ZnRuY₃ (space group No. 69) was studied in DFT-r2SCAN, where its mean Bader charge (Y) equals 1.33 e, its mean Bader charge (Ru) equals -2.42 e and its mean Bader charge (Zn) equals -1.58 e.